Simulation summary

The (331) surface of HfZrIr [Fmmm] was studied in r²SCAN, where its surface energy σ equals 2.12 J/m².
boron thiophosphate (013) [No. 23] was studied in r2SCAN+rVV10, where its surface energy σ equals 0.14 J/m².
The (211) surface plane of Nb-Ga compound Nb<sub>5</sub>Ga<sub>3</sub> [No. 140] was studied in r²SCAN, where its surface energy σ equals 2.39 J/m².
As2TeSe6 [C2/m] was studied in vdW-DF3-opt2, where its theoretical density equals 5.79 g/cm^3, its energy above the lowest-energy combination of other phases equals 64 meV/atom and its density of states at the Fermi level equals 0.42 per eV per atom.
The (112) surface plane of titanium niobium arsenide (TiNbAs) [No. 62] was studied in r²SCAN, where its surface energy σ equals 1.75 J/m².
LaCuGe2 [Cmcm] was studied in r²SCAN, where its calculated bandgap energy equals 0.00 eV.
palladium hafnium zirconium oxide (PdHf<sub>14</sub>ZrO<sub>32</sub>) [No. 1] was studied in r²SCAN, where its volume per atom equals 11.5 Å³ per atom.
Within r2SCANh, nickel gold scandium sulfide (NiAu<sub>8</sub>Sc<sub>7</sub>S<sub>16</sub>) [No. 12] is found to have a calculated bandgap energy of 0.37 eV.